DFT results

Calculations on L12 NiPt3 (space group Pm-3m) with r2SCAN+rVV10 (remark: doubtful) yield an enthalpy of mixing ΔH_mix with respect to pure Fm-3m platinum and Fm-3m nickel of -79.03 meV/atom.